Computed values

LAK on r²SCAN geometries predicts that a Ga atom (neighbours O at 1.83, 1.89 and 1.90 Å; H at 1.55 Å; nearest metal Zn at 3.06 Å; 1.55 Å from the defect) at interstitial H (charge -1; as H on metal; nearest metals Ga at 1.6 Å, In at 2.9 Å, Zn at 2.9 Å, In at 3.1 Å and Zn at 3.1 Å) in low-density a-InGaZnO₄ (ρ = 4.75 g/cm³) (remark: such values missed their lab check; a learned potential made the glass; the structure isn't a minimum in HSE06; usually not the lowest form at this charge; includes a lasting rearrangement of the glass) has a quadrupole coupling C_Q of ⁷¹Ga of -25.6 MHz and a field-gradient asymmetry η of 0.36.